DFT results

Compound, Symmetry, Functional, Remark, Result, observed
Al4ZnPt3Ba, "Cmcm, #63", r²SCAN+rVV10, -, magnetization M 0.00 Bohr magnetons per atom, -
half-Heusler PdMnTe, -, r2SCAN, -, volumetric mass density 7.61 g/cm^3; E_hull (compound itself excluded from the hull) 50 meV per atom; cohesive energy 3.66 eV atom⁻¹; total density of states (TDOS) at EF 0.02 per eV per atom, -
EuSrF4, "P4/mmm, #123", r2SCAN, the magnetic order is undecided, magnetization M 1.17 Bohr magnetons per atom, -
KAlS2O8, "R-3, #148", HSE06, -, theoretical minimum vertical gap between the valence and conduction bands 8.00 eV; volumetric mass density 2.69 g/cm^3; E_hull (compound itself excluded from the hull) -31 meV per atom, KAlS2O8 (P321): density = 2.75 g/cm³